First-principles data

With r2SCAN0, we obtain for TlAlH4 in I4/mcm a theoretical smallest direct gap of 1.538 eV.
Calculations on ordered AlAs0.5Sb0.5 in P-4m2 with HSE06 hybrid DFT yield a theoretical smallest direct gap of 1.389 eV.
With GW (G0W0@PBE), we obtain for NaLi2H3 in P-3m1 (+1% uniaxial strain along [11-20]) a theoretical smallest direct gap of 5.870 eV.
Calculations on GeBi3SbS7 in P3m1 with DFT-LDA yield a theoretical smallest direct gap of 0.436 eV.
Calculations on AlBNAs in P3m1 with HSE06 hybrid DFT yield a theoretical smallest direct gap of 1.237 eV.
Calculations on cesium thallium trichloride (CsTlCl3) in Fm-3m with DFT (PBEsol) yield a theoretical smallest direct gap of 1.357 eV.
Calculations on ordered Hf0.5Ti0.5S2 in P-3m1 (+2.4% uniaxial strain along [0001], other dimensions held) with HSE03 yield a theoretical smallest direct gap of 1.138 eV.
Calculations on La2Pt2O7 in Fd-3m with HSE06@PBE yield a theoretical smallest direct gap of 2.877 eV.
With HSE06@PBE, we obtain for Na2CaOF2 in P4/mmm (+1% uniaxial strain along [001], other dimensions held) a theoretical smallest direct gap of 3.781 eV.
With vdW-DF2, we obtain for Ga5AlP5As in Cm (+1% biaxial strain in the (001) plane, other dimensions held) a theoretical smallest direct gap of 1.241 eV.
Experiment gives In2Ge2O7 (C2/m) at ambient pressure a band gap of 4.43 eV. Calculations on thortveitite-type indium germanate in C2/m (at 7.5 GPa) with revPBE+D3(BJ) yield a theoretical smallest direct gap of 2.220 eV.
Experimentally, WO3 (P21/c) at ambient pressure has a smallest direct gap of 3.5 eV (direct optical gap, photoelectrochemical). With HSE06 hybrid DFT, we obtain for hexagonal WO3 in P6/mmm (at 6 GPa) a theoretical smallest direct gap of 2.559 eV.
Calculations on GaBPSb in P3m1 with GLLB-SC yield a theoretical smallest direct gap of 1.331 eV.
Calculations on ordered Mg0.5Cd0.25Zn0.25S in P4mm with HSE06@PBE yield a theoretical smallest direct gap of 2.376 eV.
With PW91, we obtain for Al3As2Sb in I-4m2 a theoretical smallest direct gap of 1.108 eV.
Calculations on GeSnO4 in Cmmm with GW (G0W0@LDA) yield a theoretical smallest direct gap of 2.851 eV.